{"formula": "orthorhombic MnAu5Zn2", "sg": "#55", "case": "neutral antisite Mn on the Zn sublattice, 32-atom cell, from the pure elements", "xc": "LDA", "remark": "doubtful: it includes the strain energy of another functional's geometry", "E_form [eV]": 0.9}
{"formula": "monoclinic Ga7AlN6P2", "sg": "#8", "case": "neutral antisite Al on the Ga sublattice (site 6 of 7), 32-atom cell, from the pure elements", "xc": "MS0", "remark": "doubtful: it includes the strain energy of another functional's geometry", "E_form [eV]": -1.4}
{"formula": "Ti5Se8", "sg": "C2/m", "case": "neutral Ti vacancy (site 2 of 3), 26-atom cell, Se-rich", "xc": "MACE-MPA-0 (machine-learned potential)", "E_form [eV]": 0.1}
{"formula": "trigonal NbW3Se6Te2", "sg": "#156", "case": "neutral antisite W on the Te sublattice (site 2 of 2), 36-atom cell, from the pure elements", "xc": "MS-B86bl", "remark": "doubtful: it includes the strain energy of another functional's geometry", "E_form [eV]": 4.1}
{"formula": "monoclinic Pb3SnS4", "sg": "#6", "case": "neutral missing S atom (site 4 of 4), 32-atom cell, from the pure elements", "xc": "HSE06", "remark": "doubtful: it includes the strain energy of another functional's geometry", "E_form [eV]": 1.9}
{"formula": "orthorhombic GaAl5P3Sb3", "sg": "#25", "case": "neutral antisite Ga on the P sublattice (site 2 of 2), 24-atom cell, from the pure elements", "xc": "SCAN", "remark": "doubtful: it includes the strain energy of another functional's geometry", "E_form [eV]": 3.0}
{"formula": "hexagonal Ta5Si3N", "sg": "#193", "case": "neutral missing Si atom, 36-atom cell, from the pure elements", "xc": "GAM", "remark": "doubtful: it includes the strain energy of another functional's geometry", "E_form [eV]": 4.8}
{"formula": "tetragonal SnSi7Ge8", "sg": "#111", "case": "neutral missing Si atom (site 3 of 4), 32-atom cell, from the pure elements", "xc": "PBEsol", "E_form [eV]": 2.1}
{"formula": "rhombohedral Mg2Zn5STe6", "sg": "#160", "case": "neutral missing Mg atom (next to 1 S and 3 Te), 42-atom cell, from the pure elements", "xc": "LDA", "remark": "doubtful: it includes the strain energy of another functional's geometry", "E_form [eV]": 3.6}
{"formula": "MgTa2Pd9", "sg": "P4/mmm", "case": "neutral Ta vacancy, 24-atom cell, from the pure elements", "xc": "PET-MAD-S 1.6 (machine-learned potential)", "E_form [eV]": 1.8}
{"formula": "triclinic ZnCrPO5", "sg": "#2", "case": "neutral missing Zn atom, 32-atom cell, from the pure elements", "xc": "r2SCAN", "remark": "doubtful", "E_form [eV]": 3.3}
{"formula": "trigonal Sr3Al2SnO9", "sg": "#164", "case": "neutral missing Sr atom (site 2 of 2), 45-atom cell, from the pure elements", "xc": "PBEsol", "E_form [eV]": 9.2}
{"formula": "Ag14GaGe", "sg": "Amm2", "case": "neutral N interstitial, 32-atom cell, from the pure elements", "xc": "PBEsol", "E_form [eV]": 2.0}
{"formula": "tetragonal Mg2FePd9", "sg": "#123", "case": "neutral missing Fe atom, 48-atom cell, from the pure elements", "xc": "PBEsol", "E_form [eV]": 1.8}
{"formula": "Ta2Mo4C3", "sg": "C2/m", "case": "neutral C vacancy (next to 2 Mo and 4 Ta), 27-atom cell, from the pure elements", "xc": "r2SCAN", "E_form [eV]": 2.2}
{"formula": "tetragonal Na2AgCl3", "sg": "#139", "case": "neutral O interstitial, 30-atom cell, from the pure elements", "xc": "PBEsol", "E_form [eV]": 1.1}